First-principles data

- lattice diffusion of Ta in Ir: DFT-PBEsol (remark: the same calculation in r2SCAN missed its lab check) energy of substitutional Ta above the most favourable Ta configuration there 0.00 eV, relative energy of the substitutional Ta–vacancy pair on Ir sites, referenced to the most stable Ta state there 1.79 eV
- zircon-type ZrSiO<sub>4</sub>, La<sub>Zr</sub>, charge 0, spin 1/2, about C1 symmetry, nucleus: O with 1 Si at 1.59 Å, 1 Zr at 2.13 Å and 1 La at 2.46 Å, 2.43 Å from the atom with the most spin: DD-PBE0 on HSE06 geometries (remark: the defect's images may have set the spin's place) isotropic hyperfine interaction with the oxygen-17 nucleus -4.97 MHz, ¹⁷O dipolar hyperfine coupling T (A∥ = a<sub>iso</sub> + 2T) -15.2 MHz, ¹⁷O quadrupolar coupling constant C<sub>Q</sub> 3.48 MHz, ∫(ρ↑ − ρ↓) dV over the atom's Voronoi cell 0.083 electrons
- monoclinic Ga<sub>2</sub>O<sub>3</sub>, Ge<sub>Ga</sub>–In<sub>Ga</sub>, charge +1, on the Ga site with 4 O at 1.84 to 1.87 Å and the Ga site with 6 O at 1.94 to 2.07 Å, atom: Ge with 4 O at 1.76 to 1.78 Å, part of the defect: HSE06 ΔSCF on r2SCAN geometries (remark: such values missed their lab check) Ge 2p core-level shift with respect to Ge_Ga in the +1 charge state -0.01 eV
- 2H-WSe<sub>2</sub>, Cl<sub>Se</sub>–Re<sub>W</sub>, 2H polytype, at the measured lattice, charge 0, atom: Re with 5 Se at 2.44 to 2.51 Å and 1 Cl at 3.15 Å, part of the defect: DFT (r2SCAN) net Bader charge on Re in the ground state 0.53 e
- Ru(acac)2(CO)2 adsorbed on Ru(0001) precovered with 4.4 C2H5 per nm², 1.59 nm² cell, acac: acetylacetonate: RPBE//rev-vdW-DF2 (remark: the same calculation in rev-vdW-DF2 missed its lab check on clean surfaces; the layer rearranges into a higher form than its reference, and a lower one may exist; the search may have missed a lower arrangement of the layer) binding energy to the surface (negative if bound) 3.28 eV, coverage-induced change in adsorption energy from the clean surface (positive if weaker) 2.76 eV
- tetragonal (P42/nmc) Hf0.5Zr0.5O2 with Sr on 3.12% of the cation sites and W on 3.12% of the cation sites, stress-free, one quasi-random Hf15Zr15SrWO64 cell: DFT (LDA) (remark: the same calculation in r2SCAN+rVV10 missed its lab check) energy difference from the polar Pca2_1 phase, E − E(Pca2_1) 21.4 meV per formula unit
- monoclinic ZrO2 (P21/c), Al on Zr's site next to Cl on O's site, charge -1, spin 1/2, on the O site with 3 Zr at a mean 2.09 Å, about C1 symmetry, nucleus: Zr with 7 O at 2.05 to 2.31 Å, 5.65 Å from the atom with the most spin: r2SCAN on HSE06 geometries ∫(ρ↑ − ρ↓) dV over the atom's Voronoi cell 0.009 electrons
- a 5-atom Zn cluster on monolayer 1T-SnS2, unreacted with the surface: DFT-PBEsol (remark: the same calculation in r2SCAN+rVV10 missed its lab check; rests on an intact structure that is metastable against reacting with the surface; the flat form isn't level) heaped or upright form energy, taken relative to the flat-lying form -0.05 eV